When Cs₂PbCdBr₂Cl₄ (space group P4/mmm) is calculated with PET-OMat-S (machine-learned potential) (remark: doubtful: the cell and its end members may not have kept one structure), the ΔH_mix relative to Cs₂PbCdCl₆ (P4/mmm) and Cs₂PbCdBr₆ (P4/mmm) is 2.182 meV/atom.